DFT results

Compound	Case	Theory	Remark	⁷¹Ga quadrupolar coupling constant C_Q [MHz]	Quadrupolar asymmetry parameter ηQ
amorphous InGaZnO4	Ga atom (neighbours O at 1.83, 1.84 and 1.92 Å; H at 1.62 Å; nearest metal In at 3.08 Å; 1.62 Å from the defect) at an O vacancy holding one H (charge +1; as H on metal; the missing O was bonded to 2 In and 1 Ga; nearest metals Ga at 1.8 Å, In at 2.2 Å, In at 3.0 Å, Ga at 3.7 Å and Ga at 3.7 Å)	HSE06 on r2SCAN geometries	such values missed their lab check; a learned potential made the glass; the sign means little, as η is near 1	-17.7	0.90